At the HSE06 level, monoclinic aluminum niobate (C2/m) shows a theoretical VBM–CBM gap of 5.11 eV.
At the r2SCAN+rVV10 level, defect chalcopyrite ZnGa2Te4 (I-4) shows a theoretical density of 5.64 g/cc, a ΔE vs. competing phases of -17 meV atom⁻¹ and an atomisation energy per atom of 2.98 eV/atom. Experimentally, ZnGa2Te4 (I-4) has a density of 5.67 g/cm³ (defect chalcopyrite, structure uncertain).
At the PBEsol, with HSE06's band energies level, 2H-tungsten disulfide shows a weighted electron mobility μ(m*_DOS/m_e)^(3/2) of 530 cm²/Vs and an electron mobility along the c axis of a tetragonal, trigonal or hexagonal crystal of 240 cm²/Vs.
At the r²SCAN level, SrPd4Si2(130) (Cmmm) shows an E_surf of 1.14 J/m².
According to r2SCAN, from the optical spectrum, antiperovskite Fe3RhN (wavelength: 5000, thickness: 10) has a conduction-electron plasma energy of 3.29 eV.
According to PBEsol, LaNb2Ge2 (I4/mmm) has a dω/dP of the highest-frequency Γ-point mode of 3.22 cm⁻¹ per GPa, a Grüneisen parameter γ of the highest Γ-point mode of 1.54, a dω/dP of the highest Raman-active mode of 3.22 cm⁻¹ per GPa, a γ_min for Γ-point modes with ω > 50 cm⁻¹ of 1.03, a bulk modulus K under hydrostatic loading of 123 GPa and a maximum zone-center phonon frequency without the nonanalytic correction of 258 1/cm.
According to the Boltzmann equation for a metal (on r2SCAN's electron-phonon coupling, with PBEsol's spin-orbit correction), Hf3Zr9O4 (R32) has an electronic mean free path ℓ at room temperature from r²SCAN, with any spin–orbit coupling correction included of 4.4 nm, a phonon-limited electrical resistivity at room temperature of 106.23 μΩ cm, a r2SCAN resistivity of a square wire of width 8 nm at room temperature, including any spin-orbit correction of 83.7 μΩ cm, a τ_Drude (300 K, r2SCAN, SOC-corrected where applicable) of 18.2 fs, a ratio of worst-direction to best-direction resistivity in r2SCAN, after any SOC correction of 2.36 and a r2SCAN electron-phonon resistivity at room temperature in the lowest-resistivity direction, including any SOC correction of 65.43 μΩ cm.
According to Meep, on r2SCAN, Zr6C3O2 (C2/m) has a WGP extinction ratio at 365 nm of 18.3 dB and an optical transmission through the wire-grid polarizer (WGP) at 365 nm of 64 %.
According to r²SCAN, Ba3Sc2O6 (I4/mmm) has a theoretical density of 5.38 g/cc, a ΔE vs. competing phases of -11 meV atom⁻¹ and an atomisation energy per atom of 6.16 eV/atom.
According to r²SCAN, V2GaC MAX phase has a modulus of rigidity of 131.9 GPa and a Young's modulus of 321 GPa.
At the r²SCAN level, Zr6Tc5Au(11-20) (P-3m1) shows an E_surf of 2.22 J/m².
At the r2SCAN+rVV10 level, AgMg2GaTe4(010) (Pmn21) shows an E_surf of 0.39 J/m².
At the Boltzmann equation in r2SCAN level, SrZnO2 (Pnma) shows an off-diagonal share of the lattice thermal conductivity at room temperature from r2SCAN Boltzmann transport of 6.00 %, a κ_L,max/κ_L,min at room temperature (r2SCAN, BTE) of 1.67, a minimum over directions of the lattice thermal conductivity κ_l at room temperature from r2SCAN Boltzmann transport of 3.89 W m-1 K-1, an average relative linewidth ⟨Γ/ω⟩ at room temperature from the r2SCAN phonon Boltzmann equation of 2.70 %, a lattice thermal conductivity (κ_xx + κ_yy + κ_zz)/3 at room temperature (r2SCAN, BTE) of 5.21 W m-1 K-1 and a mean phonon thermal conductivity κ_ph at room temperature and 20 nm grain size calculated with the r2SCAN functional of 2.69 W m-1 K-1.
At the HSE06 level, Ti(SeO3)2 (P21/c) shows a theoretical min. direct gap of 4.38 eV and a theoretical band gap with SOC of 4.30 eV.
At the r²SCAN level, Al2Sn2S5 (Pna21) shows a formation energy per atom of -0.93 eV/atom.
At the r2SCAN+rVV10 level, Zn3SeS2 (Fdd2) shows a mean atomic volume of 20.3 Å^3/atom.